Simulation summary

low-density a-InGaZnO4 model with ρ = 5.24 g·cm⁻³, Zn atom (neighbours O at 1.86, 2.06 and 2.08 Å; H at 1.59 Å; nearest metal In at 2.96 Å; 1.59 Å from the defect) at interstitial H (charge -1; as H on metal; nearest metals Zn at 1.6 Å, Zn at 1.7 Å, In at 3.3 Å, Zn at 3.4 Å and Zn at 3.4 Å) by HSE06 on r2SCAN geometries (remark: such values missed their lab check; a learned potential made the glass; usually not the lowest form at this charge; the sign means little, as η is near 1) => C_Q (e²qQ/h) of ⁶⁷Zn 26.4 MHz, electric field gradient asymmetry parameter 0.98